Calculated properties

Within r2SCAN meta-GGA, phosphorus in place of an titanium atom in amorphous TiSi (averaged over the different sites) (remark: not checked against measurements; a learned potential made the glass; other atoms move most in some hops; some hops don't start from their lowest state; some hops differ from the host atom's; sites were chosen for an easy hop of the host's atom) is found to have a vacancy-hop activation energy relative to Ti self-diffusion (migration barrier difference minus binding energy) of -0.15 eV.
Within RPBE on r2SCAN geometries, indium in place of an titanium atom in amorphous Ti$_{42}$Si$_{8}$N$_{50}$ (averaged over the different sites) (remark: not checked against measurements; a learned potential made the glass; some hops differ from the host atom's; other atoms move most in some hops; sites were chosen for an easy hop of the host's atom) is found to have a vacancy-hop activation energy relative to Ti self-diffusion (migration barrier difference minus binding energy) of -0.90 eV.